First-principles data

At the r2SCAN meta-GGA level, InAlSe3 (space group P61) shows a volume of 27.3 Å³ per atom.